tetragonal Sc4SiSe3 (#139), element: Si by r2SCAN, harmonic => lowest zone-center optical phonon frequency from r2SCAN (imaginary modes shown as negative) 101 cm⁻¹, max. phonon frequency at q = 0 (r2SCAN, without NAC) 368 cm⁻¹, lowest cell-doubling phonon frequency (r2SCAN, negative if imaginary) 72 cm⁻¹, r2SCAN imaginary soft-mode frequency (most negative value, 0 if none) 0 cm⁻¹, highest r2SCAN phonon frequency 371 cm⁻¹, mean vibrational frequency from the r²SCAN functional 188 cm⁻¹
tetragonal AgZn2InTe4 (#82) by hybrid DFT (HSE06) => calculated Eg 1.29 eV